Simulation summary

m-phase ZrO₂(010) film between TiN(001) contacts with 5.5 added oxygen atoms per square nanometer, O atom (bonded to 4 Zr at 2.16 to 2.46 Å; 2.8 Å from the defect's centre; 4.4 Å into the monoclinic ZrO2(010) from the electrode's outer plane) at Cl on O's site (2.1 Å into the monoclinic ZrO2(010) from the electrode's outer plane) in a stack by PBEsol ΔSCF on r2SCAN geometries (remark: atoms' shifts narrowly missed their lab check; one small model of the interface; the shift's zero is unsure by a few tenths of an eV) -> O 1s CLS vs. the average BE 3–5.5 Å from the metal in defect-free m-ZrO₂(010) 0.04 eV, O 1s core-level shift in the initial-state approximation, referenced to the average over sites 3–5.5 Å from the metal in defect-free m-ZrO₂(010) 0.09 eV, total minus initial-state O 1s binding-energy shift, both referenced to the average 3–5.5 Å from the metal in monoclinic ZrO₂(010) without the defect -0.05 eV
monoclinic HfO2 (P21/c), F on O's site next to a vacancy of O, charge +1, on the O site with 4 Hf at 2.14 to 2.25 Å and the O site with 3 Hf at 2.04 to 2.14 Å, atom: O with 4 Hf at 2.12 to 2.29 Å, 2.5 Å from the defect by r2SCAN ΔSCF (remark: such values missed their lab check) -> O 1s core-level shift relative to the same site in the perfect crystal 0.39 eV, O 1s core-level binding energy shift relative to the average over O sites in the perfect crystal 0.64 eV, initial-state contribution to the O 1s core-level shift relative to the same site in the perfect crystal 0.48 eV, screening contribution to the O 1s binding-energy shift with respect to the corresponding site in the pristine crystal -0.09 eV
amorphous InGaZnO₄ bearing 6.9 OH groups per square nanometer, O atom (in MoO2; bonded to Mo; accepting an H bond from O; one of 2 alike) of the adsorbed product of the step O-H* + O-MoO2Cl* → (O)2MoO2* + HCl (earlier: MoO2Cl2 binds at O-H and loses Cl as HCl), θ = 0.86 nm⁻² by r2SCAN ΔSCF on r2SCAN+rVV10 geometries (remark: not checked against measurements; one small patch, and a learned potential made the glass; the surface is metastable, as it has a lower form; the product may have lower forms) -> chemical shift ΔE_b of the oxygen 1s binding energy relative to oxygen bonded to molybdenum in MoO₂Cl₂ vapour -3.07 eV, initial-state contribution to the O 1s core-level shift relative to O bonded to Mo in gas-phase MoO₂Cl₂ -1.95 eV, final-state relaxation contribution to the O 1s chemical shift from oxygen bonded to molybdenum in the free MoO₂Cl₂ molecule -1.12 eV
In-Ga-O in the amorphous phase (In:Ga at. ratio 3:1), O atom (neighbours Ga at 1.87 Å (which has 4 O), Ga at 2.05 Å (5 O), In at 2.10 Å (5 O)), no defects, quench #2 by LAK ΔSCF on r2SCAN geometries (remark: not checked against measurements; a learned potential made the glass) -> ΔBE(O 1s) relative to the O mean in the defect-free film 0.21 eV
wurtzite zinc monoxide (P6₃mc), Oᵢ defect, charge 0, atom: O with 1 O at 1.47 Å and 2 Zn at 1.94 Å, part of the defect by r2SCAN ΔSCF (remark: such values missed their lab check) -> binding-energy shift of the O 1s photoemission peak from its position in the defect-free material 1.29 eV, O 1s initial-state CLS vs. defect-free bulk 0.96 eV, final-state term of the O 1s CLS (referenced to the defect-free bulk) 0.33 eV
In-Zn-O in the amorphous phase (In:Zn at. ratio 1:3), O atom (of a hydroxyl; neighbours Zn at 2.09 Å (which has 4 O), In at 2.24 Å (6 O), In at 2.26 Å (6 O); H at 0.976 Å; 0.98 Å from the defect) at interstitial H (charge -1; as a hydroxyl; nearest metals Zn at 2.2 Å, Zn at 2.3 Å, In at 2.5 Å, In at 2.6 Å and In at 2.6 Å) by HSE06 ΔSCF on r2SCAN geometries (remark: a learned potential made the glass; it may ionize in a larger cell; metals trap two of the electrons, and in HSE06 such forms are almost never as stable as charge +1; includes a lasting rearrangement of the glass; without the cell's charged background, about 0.2 eV higher per unit of positive charge) -> ΔBE(O 1s) relative to the O mean in the defect-free film 0.87 eV
HfSiO4 (I41/amd), Si on Hf's site, charge -2, atom: O with 2 Si at 1.63 to 1.91 Å and 1 Hf at 2.22 Å, 1.9 Å from the defect by r2SCAN ΔSCF (remark: such values missed their lab check) -> binding-energy shift of the O 1s photoemission peak from its position in the defect-free material -0.56 eV, O 1s initial-state CLS vs. defect-free bulk -0.43 eV, final-state term of the O 1s CLS (referenced to the defect-free bulk) -0.13 eV
amorphous phase of In-Ga-Zn-O with 3:1:1 cation stoichiometry, O atom (neighbours Zn at 2.02 Å (which has 4 O), In at 2.06 Å (4 O), In at 2.22 Å (6 O), Zn at 2.22 Å (5 O); 2.63 Å from the defect) at an O vacancy holding two H (charge 0; as two H on metals; the missing O was bonded to 1 In and 3 Zn; nearest metals Zn at 1.9 Å, Zn at 2.1 Å, In at 2.1 Å, Zn at 2.8 Å and Zn at 3.3 Å) by LAK ΔSCF on r2SCAN geometries (remark: not checked against measurements; a learned potential made the glass) -> ΔBE(O 1s) relative to the O mean in the defect-free film -0.03 eV